triclinic Rb2Al2As2O (P-1); HSE06 (remark: doubtful); m_e* 0.23 m₀
ScNi, (110) film, about 9 Å thick; r2SCAN; workfunction 3.5 eV
(010)-oriented orthorhombic tungsten molybdenum germanide WMo2Ge6 surface (Immm), t_film = 8.2 Å; optB88-vdW (remark: doubtful: it includes the strain energy of another functional's geometry); surface energy γ 1.3 J/m^2
MnAsS4, 2D slab; HSE06; near-Fermi-level density of states (DOS, window half-width ≈ 0.4 eV) 0.160 states/eV per atom; spin polarization P close to the Fermi level -0.53 %; max. atomic spin moment m_s 3.165 μB
hexagonal Nb-Cr-Fe compound Nb2CrFe3 (P63/mmc); r2SCAN (remark: doubtful); volume per atom 14 Å3/atom
gray tin (Sn), Mo_Sn defect, 1 out of 32; HSE12; cell spin magnetic moment 2 μB; max. atomic spin moment m_s 2.225 μB
tetragonal Hf-Mn-Ir compound Hf3MnIr2 (P4/mmm); HSE06 (remark: doubtful: it includes the strain energy of another functional's geometry); heat of formation -0.6 eV per atom
(11-20)-oriented trigonal SrCuO6I surface (P312), t_film = 10.3 Å; HSE06; max. atomic spin moment m_s 0.800 μB
hexagonal W-Al compound WAl5 (P6322), Li_W defect, 1 out of 8; r2SCAN+SOC; near-Fermi-level density of states (DOS, window half-width ≈ 0.4 eV) 0.232 states/eV per atom
cubic calcium iridium germanide Ca3Ir4Ge4 (I-43m), B_i^0 defect, 33-atom supercell; r2SCAN+SOC; near-Fermi-level density of states (DOS, window half-width ≈ 0.4 eV) 0.321 states/eV per atom
(100)-oriented tetragonal lanthanum platinum gold silicide LaPtAuSi2 surface (P4/nmm), t_film = 8.6 Å; HISS+SOC; near-Fermi-level density of states (DOS, window half-width ≈ 0.2 eV) 0.414 states/eV per atom
NbAsO5 (P4/n), (100) surface, 6.6 Å film; optB86b-vdW; electron affinity (EA) 5.3 eV